Computed values

Within PW6B95-D3(BJ)//ωB97X-D3(BJ), the gas-phase adduct of MoCl4 with SiH4 preceding the silylation step that forms Mo(SiH3)Cl3 and HCl (2S+1 = 3) (remark: not checked against measurements) is found to have an enthalpy at 298 K with respect to the infinitely separated reactants of -9.6 kJ/mol.
Within PBE0-D3(BJ)//ωB97X-D3(BJ), the product complex of the gas-phase reaction Zr(N(CH3)2)4 + SiH3NHSiH3 → Zr(N(SiH3)2)(N(CH3)2)3 + HN(CH3)2 (singlet; second reactant: a molecular model of an imide bridge; surface modeled: silicon nitride) (remark: not checked against measurements) is found to have an enthalpy at 298 K with respect to the infinitely separated reactants of -97.6 kJ/mol.